RuWCN in Pmn21
functional: DFT-HSE06
electronic density of states near the Fermi level (within about 0.2 eV): 0.315 states/eV per atom

LiTiNO in Pmmn
functional: SevenNet-l3i5 (machine-learned potential)
remark: without LO-TO splitting
top zone-centre optical mode: 630 cm⁻¹

tungsten vanadium carbide WVC2 in P31m
functional: DFT-r2SCAN
intrinsic resistivity at 300 K: 45.6 μΩ·cm

intermetallic VRuPtPd in Pmmm
functional: DFT-PBEsol
electronic density of states near the Fermi level (within about 0.2 eV): 0.979 states/eV per atom
mean Fermi velocity ⟨v_F⟩: 3.019 10⁵ m/s
VRH shear modulus G: 143.5 GPa
Hill Young's modulus E_H: 366.7 GPa
Poisson's ratio (Voigt–Reuss–Hill average): 0.278
longitudinal acoustic velocity (polycrystalline average): 5.848 km/s

silver erbium sulfide AgErS2 in R-3m, with the lattice vectors of KErS2
functional: DFT-HSE06
remark: doubtful
calculated band-gap energy: 2.33 eV

Ti3Ta2NbFe3Ru3 in Cmm2
functional: DFT-PBEsol
lowest optical phonon frequency at Γ (imaginary shown as negative): 113.1 cm⁻¹

indium aluminum gallium phosphide In2AlGa3P6 in P1
functional: DFT-HSE06
calculated band-gap energy: 2.29 eV

intermetallic WNi2 in Immm
functional: WC
remark: doubtful: it includes the strain energy of another functional's geometry
ΔH_f: -0.10 eV atom⁻¹

calcium palladium oxide CaPdO3 in C2/m
functional: DFT-HSE06
calculated band-gap energy: 3.03 eV

zinc cadmium selenide ZnCd2Se3 in P3m1
functional: DFT-HSE06
remark: without LO-TO splitting
top zone-centre optical mode: 231 cm⁻¹

intermetallic BaMn2Bi2 in I4/mmm, at 0.5 GPa
functional: HISS
magnetic moment: 0.00 μB/atom

Ge4F4I3Br in Cm
functional: vdW-DF3-opt1
calculated E_g (direct): 2.298 eV

intermetallic Pt2Ag in I4/mmm
functional: DFT-HSE06
V/N: 15.9 Å3/atom

zirconium molybdenum silicide Zr5MoSi4 in P4/m
functional: vdW-DF3-opt1
electronic density of states near the Fermi level (within about 0.2 eV): 0.477 states/eV per atom

intermetallic SrIn4 in I4/mmm, with the lattice vectors of KIn4
functional: DFT-r2SCAN
mean nearest-neighbour distance: 3.090 Å
Sr-site bond length averaged over the 16 nearest neighbours: 3.860 Å

intermetallic NbIr4 in I4/m
functional: DFT-r2SCAN
lowest optical phonon frequency at Γ (imaginary shown as negative): 105.9 cm⁻¹

PbSnSSe in P2/m
functional: PET-OMat-S (machine-learned potential)
bulk modulus K: 46 GPa

CdGe2SeTe2 in P3m1
functional: DFT (LDA)
V/N: 24.5 Å3/atom

cesium rubidium iodide Cs3RbI4 in Cmmm, with the lattice vectors of Cs3RbBr4
functional: DD-r2SCANH
calculated band-gap energy: 6.55 eV

SrCoO6Br in P312
functional: DFT-PBEsol
Debye temperature derived from elastic moduli: 486.9 K

Sr5Se4Te in I4/m
functional: DFT-PBEsol
calculated E_g (direct): 2.253 eV

CuSi2 in Fm-3m
functional: DFT-HSE06
ΔH_f: 0.31 eV atom⁻¹

BaSiCl4F2 in I4/mmm
functional: PET-MAD-S 1.6+D3(BJ) (machine-learned potential)
max. Γ phonon freq. (computed cell): 792.5 cm⁻¹

lanthanum silver silicide LaAgSi in I4_1md
functional: DFT-HSE06
V/N: 23.9 Å3/atom

tantalum vanadium nitride TaVN2 in Pmma
functional: DFT-r2SCAN
intrinsic resistivity at 300 K: 30.4 μΩ·cm

SrCaAg2Cu2Si4 in C222
functional: PET-OMAD-S (machine-learned potential)
VRH shear modulus G: 48.76 GPa
Hill Young's modulus E_H: 122.8 GPa
max. Γ phonon freq. (computed cell): 415.8 cm⁻¹
ΔH_mix relative to SrAgCuSi2 (I-4m2) and CaAgCuSi2 (I-4m2): 3.830 meV per atom
Poisson's ratio (Voigt–Reuss–Hill average): 0.259
longitudinal acoustic velocity (polycrystalline average): 5.236 km/s

intermetallic TaPd2 in Immm
functional: DFT-PBEsol
mean Fermi velocity ⟨v_F⟩: 5.297 10⁵ m/s

Cs2RuO2Cl4 in I4/mmm
functional: DFT-r2SCAN
hole eff. mass (directional harmonic avg.): 3.553 m₀

BaPtGaSn2 in I4mm
functional: HISS
V/N: 24.9 Å3/atom

strontium vanadium palladium oxide SrV2PdO8 in P-3
functional: r2SCAN+D3(BJ)
static dielectric constant: 14.7

magnesium gold oxide MgAu2O4 in I4_1/a
functional: DFT-r2SCAN
mass density: 9.664 g/cm^3
mean nearest-neighbour distance: 2.024 Å
a: 5.697 Å
lattice parameter c: 10.21 Å
Mg-site bond length averaged over the 8 nearest neighbours: 2.377 Å

B2AsSb in P-4m2
functional: DFT-PBEsol
bulk modulus K: 120 GPa